triclinic AgBr₄Hg₂In (space group P1, triclinic) was studied in r²SCAN, where its r²SCAN bandgap excluding SOC equals 1.26 eV. Within r²SCAN, rhombohedral Ir₃Sr (space group R-3m, rhombohedral) is found to have a n(Ir 5d) per atom summed over filled states of 8.0 and an iridium 5d band centre (filled states only, Fermi level at zero) of -2.75 eV. Within r²SCAN, orthorhombic PdTa₄ (space group Fmmm, orthorhombic) is found to have a B0 of 206 GPa. Within r²SCAN, tetragonal AuGa₂LaRh (space group P4/nmm, tetragonal) is found to have a n(Au 5d) per atom summed over filled states of 9.6, a gold 5d band centre (filled states only, Fermi level at zero) of -4.96 eV, a n(Ga 4s) per atom summed over filled states of 1.2, a gallium 4s band centre (filled states only, Fermi level at zero) of -6.63 eV, a n(Ga 4p) per atom summed over filled states of 2.1 and a gallium 4p band centre (filled states only, Fermi level at zero) of -2.88 eV. tetragonal At₂Br₅Ca₂Fr₃ (space group I4/mmm, tetragonal) was studied in r2SCAN+rVV10, where its energy above the convex hull equals 0.0 meV/atom, its ρ equals 5.21 g/cm^3 and its formation energy E_f calculated with spin–orbit coupling (SOC) equals -2.005 eV/atom. Within r²SCAN, orthorhombic Au₂Ge₃Sr₂ (space group Cmcm, orthorhombic) is found to have a density of states at the Fermi level with spin-orbit coupling of 0.28 per eV per atom. Within r²SCAN, triclinic AgMoO₆Ti (space group P1, triclinic) is found to have a critical temperature for antiferromagnetic order of 88 K, a molecular-field ordering temperature of 129 K, a Curie–Weiss temperature of -79 K, a spin-wave bandwidth of 95 meV, a maximum magnon velocity v_max of 65 km s⁻¹ and a slowest magnon speed of 9.2 km s⁻¹. hexagonal Ni₂RhZn₃Zr₃ (space group P-62m, hexagonal) was studied in r²SCAN, where its mean Bader charge on zirconium atoms equals 1.54 e, its mean Bader charge on nickel atoms equals -1.29 e, its mean Bader charge on rhodium atoms equals -1.08 e and its mean Bader charge on zinc atoms equals -0.31 e. triclinic F₇O₅V₄ (space group P1, triclinic) was studied in r2SCAN+U, where its B0 equals 32 GPa. monoclinic NiPtZn (space group C2/m, monoclinic) was studied in r²SCAN, where its electric field gradient Vzz at Zn equals -2.22 ×10²¹ V/m², its η of the EFG at Zn equals 0.26, its Zn quadrupolar coupling magnitude equals 6.55 MHz and its highest ν_NQR(Zn) equals 1.94 MHz. Within r2SCAN+rVV10, monoclinic AlRbS₃ (space group Cc, monoclinic) is found to have a S–S nearest-neighbor distance of 2.11 Å, a nearest-neighbour bond length d(Al–S) of 2.23 Å and a nearest-neighbour bond length d(Rb–S) of 3.31 Å. trigonal CdCl₆CsIn (space group P312, trigonal) was studied in r2SCAN+SOC, where its r2SCAN band gap with spin-orbit coupling equals 4.33 eV. cubic Ce₆Mg₂₃Sn (space group Fm-3m, cubic) was studied in r²SCAN, where its mean Bader charge on cerium atoms equals 1.04 e, its mean Bader charge on magnesium atoms equals -0.19 e and its mean Bader charge on tin atoms equals -1.78 e. Within r²SCAN, monoclinic InRh₂Y₂ (space group C2/c, monoclinic) is found to have a V/N of 21.4 Å³/atom. Within r²SCAN, orthorhombic NiZn₅ (space group Amm2, orthorhombic) is found to have a Bader volume averaged over Ni sites of 12.8 Å3 and a Bader volume averaged over Zn sites of 13.2 Å3. Within r²SCAN, monoclinic AlBa₂Pd₆Sn (space group C2/m, monoclinic) is found to have a density of states at the Fermi level with spin-orbit coupling of 0.34 per eV per atom.